Within PBEsol+U, Ba2IrPdO6 [Fm-3m] (remark: not the ground state) is found to have a density of states N(E) averaged over approximately EF ± 0.2 eV of 1.292 states/eV per atom.
Within TPSS, ScAgS2 [P3m1] is found to have a calculated E_gap of 1.59 eV.
Within vdW-DF3-opt2, LaPt2Cu2 [P4/mmm] is found to have a volume per atom of 18.4 Å3/atom.
Within r²SCAN, In5AlN4As2 [P3m1] is found to have a min. optical phonon freq. at Γ (imag. as negative) of 28.47 1/cm.
TlCdBiCl6 [P312] was studied in r²SCAN (remark: without LO-TO splitting), where its ω_max(Γ) equals 248 1/cm.
Within HSE06+BSE, K2MgBr2I2 [I4/mmm] is found to have a n_BSE(589 nm) of 2.008.
Within HSE06, Sn2Si2CGe3 [Cm] is found to have a volume per atom of 21.4 Å3/atom.
Ag2B2Te2SSe [C2] was studied in r²SCAN, where its electron effective mass m* equals 0.25 m0.
Within SevenNet-l3i5 (machine-learned potential), SrAuZnSi2 [I-4m2] (remark: without LO-TO splitting) is found to have an ω_max(Γ) of 335 1/cm.
ZnCN2 [R-3m] was studied in r²SCAN, where its cell parameter a equals 3.238 Å, its cell length c equals 14.00 Å, its theoretical density equals 4.131 g/cc and its mean nearest-neighbour (NN) spacing equals 1.462 Å.
Cs3TaS2Po2 [Fmm2] was studied in mBEEF, where its volume per atom equals 47.4 Å3/atom.
Within evGW0@PBEsol, BeCuAgGeS4 [I-4] is found to have a calculated E_gap of 1.61 eV.